Computed values

PBEsol run on ZnGa2Al3 (P-3m1) finished: formation energy per atom = 0.02 eV/atom
HSE06 run on AlAuBe2O4 (P-3m1, #164), temperature: 300 finished: lattice thermal conductivity along the c axis at 300 K (BTE, HSE06) = 19.74 W/mK
r2SCAN run on CoAlB2O6 (R32, #155), no spin finished: volume per atom = 7.9 Å^3/atom
r²SCAN+rVV10 run on Sn2Zn3P4Te (Cmc2_1, #36) finished: modulus of rigidity = 38 GPa, E-modulus = 96 GPa
r²SCAN+rVV10 run on Zr3Ni2S6 (P31m, #157) finished: volume per atom = 18.2 Å^3/atom
r2SCAN run on NiGe (Cmcm, #63) finished: root-mean-square Fermi speed ⟨v_F²⟩^(1/2) = 6.43 10⁵ m/s, plasma energy along the a direction = 6.39 eV, b-axis plasma frequency = 4.87 eV, ω_p,c = 6.63 eV
GW (G₀W₀@r²SCAN) run on CdAg4P12 (P2_1/c, #14), start: r²SCAN finished: calculated E_g = 1.17 eV
PBE0 run on SrAl2O7B2 (R32, #155) (remark: without LO-TO splitting) finished: highest optical phonon frequency at Γ = 1305 1/cm
r²SCAN+U run on Ti5HfO6 (P-6, #174) finished: K_0 = 190 GPa
rev-vdW-DF2 run on Bi7Te10I (P3m1, #156) finished: net magnetic moment μ = 0.00 μB/atom
r²SCAN with the gap of HSE06, with independent particles run on IrRhTaYSb2 (I2_12_12_1, #24) finished: k_film(365 nm) = 2.92, thin-film refractive index (n) at λ = 365 nm = 4.00
LDA against the same mixture relaxed again run on K2FeO4 (Pnma), compare: mixture finished: LDA energy relative to the mixture of competing phases = -229 meV per atom
r2SCAN run on MnFeCoNiB4 (Pmm2), (111) surface finished: surface formation energy = 1.99 J/m^2
r2SCAN run on Ca3Co4Ge4 (I-43m) finished: volume per atom = 17.5 Å^3/atom
r²SCAN+DMFT at 600 K with a fixed double counting run on FeMnB3 (Cmcm, #63) finished: light transmittance τ_v (metal film, thickness 10 nm, DMFT) = 27 %, paramagnetic gap from the DMFT optics calculation = 0.0 eV, ∫σ_DMFT(ω)dω/∫σ_band(ω)dω for ħω below 0.5 eV = 70 %, α_DMFT(λ = 5000 nm) = 26.4 per μm, 5000 nm optical reflectivity within DMFT = 83 %, solar absorptance α_s of a planar surface (DMFT) = 45 %
HSE06 run on FeBeGe (I4mm) finished: calculated E_g = 1.25 eV
r²SCAN, from the optical spectrum run on AlGa2Li (P4/mmm, #123) finished: ħω_p (Drude) = 9.74 eV
Meep, on r²SCAN with the gap of HSE06 run on Mg5ZrTa2N8 (C2/m) finished: 193 nm extinction ratio as a wire-grid polarizer = 30.3 dB, WGP transmittance at 193 nm = 30 %
HSE06 run on AlSb (Pa-3, #205) finished: calculated E_g^dir = 0.50 eV [measured: AlSb (zincblende, F-43m): smallest direct gap = 2.3 eV (295 K, critical point E0, electroreflectance)]
r²SCAN+U run on V2Cu2O7 (P2_1/c, #14) finished: modulus of rigidity = 36 GPa, E-modulus = 89 GPa
r2SCAN run on Y3Al3Cr2O12 (Ia-3d) (remark: the magnetic order is undecided) finished: site magnetic moment (max.) = 2.45 Bohr magnetons, volume magnetization μ_0M = 0.31 T, energy advantage of parallel spin alignment over the best alternative arrangement = 0.0 meV per magnetic atom
r²SCAN+U run on Cr4Ti5GeO18 (P1) finished: calculated E_g^dir = 2.13 eV, calculated band-gap energy (incl. SOC) = 2.02 eV
r2SCAN run on PdSi2 (Fm-3m, #225) finished: formation energy per atom = -0.14 eV/atom
Boltzmann equation in r²SCAN+U, with Mo's mass set to 27 run on MoBO3 (R-3c, #167), temperature: 300, mass of: Mo, mass: 27.0 (remark: without scattering by spins) finished: average lattice thermal conductivity at 300 K (BTE, r2SCAN+U) with the atomic mass of one element changed = 49.82 W/mK, maximum directional κ_lat at T = 300 K from the phonon BTE with r²SCAN+U force constants and an artificial mass for one element = 51.64 W/mK, smallest principal value of the lattice thermal conductivity tensor at 300 K from the Boltzmann transport equation with r²SCAN+U and a modified mass for one element = 48.91 W/mK, lattice thermal conductivity anisotropy ratio κ_max/κ_min at 300 K (BTE, r2SCAN+U, one element's mass changed) = 1.06, mean lattice thermal conductivity κ_l at 300 K with all elements monoisotopic and one assigned a different mass (Boltzmann transport, r2SCAN with a Hubbard U) = 51.15 W/mK, a-axis lattice thermal conductivity at 300 K (BTE, r2SCAN+U, atomic mass of one element modified) = 48.91 W/mK
rev-vdW-DF2 run on AuSi2 (Pbca, #61) finished: net magnetic moment μ = 0.00 μB/atom
r²SCAN, without spin-orbit coupling, over all directions run on Ga2Ge2O7 (C2/m) finished: CBM effective mass = 0.29 m_0
r²SCAN+rVV10 run on Sc3La2S6 (C2/m, #12) finished: mass per unit volume = 4.10 g/cm3, decomposition energy ΔE_d (compound minus competing phases) = 46 meV per atom, cohesive energy (E_coh) = 5.88 eV/atom, DOS(E_F) = 0.47 per eV per atom
r2SCAN run on VSi2 (Fddd), (001) surface finished: surface formation energy = 2.13 J/m^2
phonons alone in r²SCAN, at 300 K run on V9CN8 (P-6m2, #187), spin-orbit: if heavy finished: resistivity due to electron-phonon scattering at 300 K = 25.53 μΩ cm, r2SCAN electron mean free path at 300 K, including any spin-orbit correction = 9.8 nm
r2SCAN run on AuCuB2Se4 (I-4, #82) finished: formation energy per atom = -0.06 eV/atom
r²SCAN+rVV10 run on InRbTe2 (I4/mcm, #140) finished: formation energy per atom = -0.90 eV/atom
Boltzmann transport at a constant relaxation time (r²SCAN's bands fitted to HSE06's, with spin-orbit coupling) run on InAuSiTe4 (I-4, #82), temperature: 900, bands: hse06, doping: 19 finished: thermoelectric power from the band structure alone for 10¹⁹ electrons/cm³ at 900 K = -428 μV K⁻¹, electron conductivity effective mass at 900 K and a carrier concentration of 10¹⁹ cm⁻³ = 0.44 m_0, electron Fermi-surface complexity factor (carrier density 10¹⁹ cm⁻³, T = 900 K) = 3.1, (S²σ)_max for electron doping (CRTA, τ = 10 fs, T = 900 K) = 58.0 μW/(cm K²), maximum n-type power factor along the best axis at 900 K (τ = 10 fs) = 70.0 μW/(cm K²), peak σS² along the most favorable axis relative to σS² along the least favorable axis at equal n-type doping (900 K) = 2.0